First-principles data

evGW0@r2SCAN run on Ga₂BPAs₂ (Imm2, No. 44), (001) biaxial strain, ε = +1% finished: calculated band gap E_g = 1.07 eV
r2SCAN0 run on BaSc₂HfO₆ (P4/mmm, No. 123) finished: calculated band gap E_g = 3.72 eV